formula	space group	theory	volume [Å³ per atom]
ZrTi3O8	P3m1	rigid-ion Morse (force field)	25.6